{"formula": "PbSnGa6Pt4Ba4", "sg": "P1", "xc": "DFT (LDA)", "remark": "doubtful: it includes the strain energy of another functional's geometry", "mixing enthalpy with respect to Cm Ba2Pt2Ga3Sn and Cm Ba2Pt2Ga3Pb [meV/atom]": 0.023}